First-principles data

Formula & Space group & System & Functional & Remark & Result \\
\hline
SrPbTi2O6 & I-42m & -1% biaxial strain in the (001) plane & PBE & - & directional harmonic mean hole mass ⟨1/m$_{h}$*⟩⁻¹ 0.966 mₑ \\
trigonal GaIn$_{2}$P$_{3}$ & P3m1, #156 & -0.75% uniaxial strain along [0001] & LDA & - & directional harmonic mean hole mass ⟨1/m$_{h}$*⟩⁻¹ 0.146 mₑ \\
rhombohedral C$_{2}$SiTi & R3m, #160 & -0.8% uniaxial strain along [0001] & PBEsol & - & directional harmonic mean hole mass ⟨1/m$_{h}$*⟩⁻¹ 1.379 mₑ; strain energy per atom 0.757 meV/atom; uniaxial stress (tension positive) -2.619 GPa \\
Hf2ZrTiS8 & P-42m & at 7.5 GPa & LDA & doubtful & directional harmonic mean hole mass ⟨1/m$_{h}$*⟩⁻¹ 0.748 mₑ \\
cubic CdIn$_{4}$O$_{8}$Zn & F$\bar{4}$3m, #216 & +1.5% uniaxial strain along [001] & PBE & doubtful & directional harmonic mean hole mass ⟨1/m$_{h}$*⟩⁻¹ 2.733 mₑ \\
trigonal CdMg$_{2}$O$_{3}$ & P$\bar{3}$m1, #164 & - & LDA & doubtful & directional harmonic mean hole mass ⟨1/m$_{h}$*⟩⁻¹ 0.971 mₑ \\
tetragonal Ba$_{2}$CaO$_{9}$Ti$_{3}$ & P4/mmm, #123 & - & vdW-DF-C09 & - & directional harmonic mean hole mass ⟨1/m$_{h}$*⟩⁻¹ 1.583 mₑ \\
trigonal CdF$_{2}$ & P3$_{1}$21, #152 & - & PBE & - & directional harmonic mean hole mass ⟨1/m$_{h}$*⟩⁻¹ 1.765 mₑ \\